clean (111) facet of Cu, reaction Ru(tmm)(CO)3 → Ru(CO)3* + tmm* (Ru(tmm)(CO)3 = tricarbonyl(trimethylenemethane)ruthenium) at a full inhibitor layer of butanoic acid (bound by nPrCOOH → C4H7O2* + ½ H2; 6.1 per nm²), in-plane cell area 1.48 nm², pressure of the gas 10 Pa by transition-state theory on optB88-vdW//r2SCAN+rVV10 (remark: not checked against measurements; a surface atom is drawn up, over an unknown barrier; from a constrained structure, not a true saddle; its electronic state is in doubt; the inhibitors move aside, over an unknown barrier; with estimated vibrations) => Arrhenius activation energy of the reaction from the adsorbed state at 250 °C 3.34 eV, log10 of the surface reaction rate constant relative to the adsorbed state, k in s⁻¹, T = 250 °C -18.9, log10 of the probability of reaction per gas-surface collision at 250 °C -32.4